Calculated properties

HSE06+D3(BJ) run on TiP2S6 (R3), neutral Li interstitial, 36-atom cell finished: calculated largest energy gap near the Fermi level = 1.379 eV, calculated HOMO-LUMO energy gap ΔEHL = 0.204 eV, net spin magnetisation per cell = 1 μ_B, maximum local spin moment = 0.290 μ_B